First-principles data

We ran r2SCAN on an In atom (bonded to 5 O and 1 H; to 5 O without the defect; 1.96 Å from the defect) at an O vacancy holding one H (charge +1; as H on metal; the missing O was bonded to 3 In and 1 Ga; nearest metals Ga at 2.0 Å, In at 2.1 Å, In at 2.2 Å, In at 2.4 Å and In at 3.6 Å) in amorphous indium gallium oxide with an atomic In:Ga ratio of 3:1 (remark: such values missed their lab check, which had only other elements; a learned potential made the glass; the sign means little, as η is near 1) and found that its C_Q (e²qQ/h) of ¹¹⁵In is 216 MHz and its quadrupole asymmetry parameter η is 0.97.
When GaMe3 adsorbed on hydroxylated α-Al2O3(0001), with 5.1 terminal OH and 5.1 bridging OH per nm² (adsorbed without dissociation, 0.73/nm²) is calculated with HSE06-D3//r2SCAN+rVV10 (remark: not checked against measurements), the binding energy to the surface (negative if bound) is -0.99 eV.